Calculated properties

Within r2SCAN, a Zn atom (bonded to 3 O; to 4 O without the defect; 2.47 Å from the defect) at an O vacancy (charge 0; the missing O was bonded to 1 In, 1 Ga and 2 Zn; nearest metals Zn at 1.8 Å, Ga at 1.9 Å, In at 2.0 Å, Zn at 2.5 Å and Zn at 3.7 Å) in amorphous InGaZnO4 quenched at 270 K/ps (remark: such values missed their lab check; a learned potential made the glass) is found to have a ⁶⁷Zn quadrupole coupling constant (C_Q) of 43.1 MHz and a ηQ of 0.63.